compound  symmetry  system  method  remark  result
cubic O3SrTi  -  -1.5% uniaxial strain parallel to [111]  rigid-ion Morse (force field)  -  energy relative to the unstrained cell 2.611 meV/atom; uniaxial stress, positive in tension -4.630 GPa
Ta2O5  Pmm2  +0.8% uniaxial strain along [010]  DFT (PBE)  -  energy relative to the unstrained cell 0.407 meV/atom; uniaxial stress, positive in tension 1.531 GPa
CuFPSn  #123  shear strain of +3% between the [001] and [100] directions  PET-MAD-S 1.6 (machine-learned potential)  -  energy relative to the unstrained cell 0.903 meV/atom; shear stress 0.560 GPa
MgO2Zn  #123  (001) biaxial strain, ε = -3%  rigid-ion Morse (force field)  -  energy relative to the unstrained cell 20.32 meV/atom; mean in-plane stress, positive in tension -12.65 GPa
CaO6SrTi2  #25  (001) biaxial strain, ε = -1.5%  DFT (PBE)  -  energy relative to the unstrained cell 2.640 meV/atom; mean in-plane stress, positive in tension -1.732 GPa
AsCd2MgP  #156  under uniaxial strain of +3.6% in the [11-20] direction, other dimensions fixed  SCAN  -  energy relative to the unstrained cell 7.264 meV/atom; uniaxial stress, positive in tension 3.338 GPa
AlGaN2  #156  under uniaxial strain of +3.6% in the [1-100] direction, other dimensions fixed  DFT (PBE)  -  energy relative to the unstrained cell 14.94 meV/atom; uniaxial stress, positive in tension 11.79 GPa
hexagonal CdSe  -  (11-20) biaxial strain, ε = +0.8%  DFT (PBEsol)  -  energy relative to the unstrained cell 0.591 meV/atom; mean in-plane stress, positive in tension 0.565 GPa
GeO8Si3  #12  (100) in-plane biaxial strain of +2%, no out-of-plane cell relaxation  rigid-ion Morse (force field)  -  energy relative to the unstrained cell 15.41 meV/atom; mean in-plane stress, positive in tension 13.74 GPa
Ag7Cd  #65  (010) biaxial strain, ε = +1%  DFT-LDA  doubtful  energy relative to the unstrained cell 1.205 meV/atom
GeNi2Si  #25  under uniaxial strain of +2.4% in the [001] direction, other dimensions fixed  MACE-MPA-0 (machine-learned potential)  -  energy relative to the unstrained cell 7.532 meV/atom; uniaxial stress, positive in tension 7.620 GPa
BaCaO4V  #107  (100) biaxial strain, ε = -1.5%  PET-OMat-S (machine-learned potential)  -  energy relative to the unstrained cell 3.208 meV/atom; mean in-plane stress, positive in tension -2.439 GPa
orthorhombic Ag8Se6Sn  -  shear strain of +3.6% between the [010] and [001] directions  DFT (PBE)  -  energy relative to the unstrained cell 0.788 meV/atom; shear stress 0.319 GPa
Al3CoTaTi  #38  (010) biaxial strain, ε = +1.5%  PET-OMat-S (machine-learned potential)  -  energy relative to the unstrained cell 3.371 meV/atom; mean in-plane stress, positive in tension 2.324 GPa
Cl2V  #12  (001) in-plane biaxial strain of +2.25%, no out-of-plane cell relaxation  PET-OMat-S+D3(BJ) (machine-learned potential)  doubtful: it relaxed to a cell whose proportions differ from the given one's by over 8%  energy relative to the unstrained cell 6.822 meV/atom; mean in-plane stress, positive in tension 2.242 GPa
CCr2NNb2  #99  (001) biaxial strain, ε = -0.75%  PET-OMAD-S (machine-learned potential)  -  energy relative to the unstrained cell 2.317 meV/atom; mean in-plane stress, positive in tension -4.538 GPa
S6TaTe2W3  #187  (0001) biaxial strain, ε = +3%  PBE+D3(BJ)  -  energy relative to the unstrained cell 25.08 meV/atom; mean in-plane stress, positive in tension 6.786 GPa
Mo3Te8W  #187  +1% uniaxial strain parallel to [0001]  rev-vdW-DF2  -  energy relative to the unstrained cell 0.251 meV/atom; uniaxial stress, positive in tension 0.405 GPa
Co2NiRuSi8  #12  (010) in-plane biaxial strain of +1%, no out-of-plane cell relaxation  GFN1-xTB (tight binding)  -  energy relative to the unstrained cell 2.682 meV/atom; mean in-plane stress, positive in tension 2.776 GPa
Mo3Se8W  #44  (010) biaxial strain, ε = +2.4%  PET-OMat-S+D3(BJ) (machine-learned potential)  -  energy relative to the unstrained cell 14.54 meV/atom; mean in-plane stress, positive in tension 4.758 GPa
Heusler InNi2Ti  -  (001) biaxial strain, ε = +0.75%  MACE-MPA-0 (machine-learned potential)  -  energy relative to the unstrained cell 0.452 meV/atom; mean in-plane stress, positive in tension 0.690 GPa
TiWO5  Pm  +2% biaxial strain in the (001) plane, other dimensions held  PET-OMat-S (machine-learned potential)  -  energy relative to the unstrained cell 15.41 meV/atom; mean in-plane stress, positive in tension 9.573 GPa
hexagonal InN  -  (0001) in-plane biaxial strain of +3%, no out-of-plane cell relaxation  r2SCAN meta-GGA  -  energy relative to the unstrained cell 26.54 meV/atom; mean in-plane stress, positive in tension 8.712 GPa
galena (PbS)  Fm-3m  +1% biaxial strain in the (001) plane, other dimensions held  DFT-LDA  -  energy relative to the unstrained cell 2.694 meV/atom; mean in-plane stress, positive in tension 1.696 GPa
HfTaV4  #166  (11-20) biaxial strain, ε = -4.5%  DFT (PBE)  -  energy relative to the unstrained cell 29.81 meV/atom; mean in-plane stress, positive in tension -9.027 GPa
CoIr  #166  (0001) biaxial strain, ε = +0.5%  MACE-MPA-0 (machine-learned potential)  -  energy relative to the unstrained cell 1.405 meV/atom; mean in-plane stress, positive in tension 3.406 GPa
wurtzite GeSi  #186  +2.4% uniaxial strain parallel to [11-20]  DFT-LDA  -  energy relative to the unstrained cell 5.824 meV/atom; uniaxial stress, positive in tension 3.727 GPa
YNi2Si2  I4/mmm  +0.75% biaxial strain in the (001) plane  MACE-MPA-0 (machine-learned potential)  -  energy relative to the unstrained cell 0.952 meV/atom; mean in-plane stress, positive in tension 1.321 GPa
S4SeSn5  #71  (001) biaxial strain, ε = +2%  TPSS  -  energy relative to the unstrained cell 6.144 meV/atom; mean in-plane stress, positive in tension 1.916 GPa
orthorhombic MgGeN2  Pna21  +1.5% biaxial strain in the (001) plane  PET-OMat-S (machine-learned potential)  -  energy relative to the unstrained cell 5.185 meV/atom; mean in-plane stress, positive in tension 4.473 GPa
PbS3Si  #161  +1% uniaxial strain parallel to [0001]  WC  -  energy relative to the unstrained cell 0.061 meV/atom; uniaxial stress, positive in tension 0.118 GPa
AsNb2P  #44  (001) in-plane biaxial strain of +1%, no out-of-plane cell relaxation  PET-MAD-S 1.6 (machine-learned potential)  -  energy relative to the unstrained cell 4.150 meV/atom; mean in-plane stress, positive in tension 3.891 GPa